We ran r2SCAN+rVV10 on the band of the skeletal bend at CH bonded to two C and Hf (the lower in wavenumber of 2 such; 2 modes per cell) at the reacting site before the step O-Hf(C5H5)(NMe2)(OH)* + H2O → O-Hf(C5H5)(OH)2* + HNMe2 (earlier: HfCp(NMe2)3 binds at O-H and loses NMe2 as HNMe2, then H2O replaces the grafted group's NMe2 with OH, releasing HNMe2) on alpha-cristobalite SiO<sub>2</sub> (101) surface carrying 4.9 × 10¹⁴ single silanols/cm² (supercell cross-section 1.6 nm²) (remark: not checked against measurements) and found that its infrared intensity (per cell, field normal to the surface) is 1.1 km/mol.
When the band of the bend of SiH bonded to three Si (8 modes per cell) at the reacting site before the step Si-H* + SiCl4 → Si-SiCl3* + HCl on H-passivated Si(100)-2×1 surface made up of H–Si–Si–H dimers (supercell cross-section 1.2 nm²) is calculated with r2SCAN+rVV10 (remark: not checked against measurements), the infrared intensity (per cell, field normal to the surface) is 0.9 km/mol.
When the band of the Hf-O stretch of O bonded to Hf and In (mixed with the In-O stretch of O bonded to Hf and In; one mode per cell) at the reacting site after the step O-H* + O-HfCl3* → (O)2HfCl2* + HCl (earlier: HfCl4 binds at O-H and loses Cl as HCl) on amorphous InGaZnO4 with 6.9 OH per nm² (1.2 nm² cell) is calculated with rev-vdW-DF2 (remark: not checked against measurements; one small patch, and a learned potential made the glass; the product may have lower forms), the infrared intensity (per cell, field normal to the surface) is 120 km/mol.
We ran r2SCAN+rVV10 on the band of the Si-Cl stretch of Cl bonded to Si (mixed with the symmetric Mo-Si stretch of Si bonded to Cl and three Mo; one mode per cell) at the reacting site before the step SiH2Cl* → SiH2* + Cl* (earlier: SiH2Cl2 dissociates at its bond to Cl) on bare (110)-oriented Mo (supercell cross-section 1.1 nm²) (remark: not checked against measurements) and found that its infrared intensity (per cell, field normal to the surface) is 70 km/mol.
We ran PBEsol on the band of the free N-H stretch of hydrogen-bonded NH2 bonded to Hf and Si (one mode per cell) at the reacting site after the step N-HfCl2(NH2)* + NH3 → N-HfCl(NH2)2* + HCl (earlier: HfCl4 binds at N-H and loses Cl as HCl, then NH3 replaces the grafted group's Cl with NH2, releasing HCl) on β-phase Si<sub>3</sub>N<sub>4</sub> (0001) surface with areal densities of 6.0 NH<sub>2</sub>/nm² and 6.0 NH/nm² (supercell cross-section 1.5 nm²) (remark: not checked against measurements; the product may have lower forms; rough, from few k-points) and found that its infrared intensity (per cell, summed over both in-plane directions) is 30 km/mol.
When the band of the bend of CH bonded to two C and Ru (the 5th highest in wavenumber of 6 such; 2 modes per cell) at the reacting site after the step RuCp2 → Ru(C5H5)* + C5H5* on Ir(111) with 0.25 ML of O in fcc hollows, (2×2) (supercell cross-section 1.0 nm²) is calculated with rev-vdW-DF2 (remark: not checked against measurements; the product may have lower forms), the infrared intensity (per cell, field normal to the surface) is 0.7 km/mol.
We ran PBEsol on the band of the Ga-N stretch of N bonded to three Ga and Hf (one mode per cell) at the reacting site after the step Hf(NMe2)4 → Hf(NMe2)3* + NMe2* on bare GaN(10-10) (1.0 nm² cell) (remark: not checked against measurements; the product may have lower forms; rough, from few k-points) and found that its infrared intensity (per cell, summed over both in-plane directions) is 13 km/mol.
We ran rev-vdW-DF2 on the band of the antisymmetric deformation of CH3 bonded to Si (mixed with the umbrella of CH3 bonded to N; 6 modes per cell) at the reacting site after the step SiMe3(NMe2) → SiMe3* + NMe2* on clean Ge(100)-p(2×2) with buckled dimers (supercell cross-section 1.3 nm²) (remark: not checked against measurements; the product may have lower forms) and found that its infrared intensity (per cell, field normal to the surface) is 3.8 km/mol.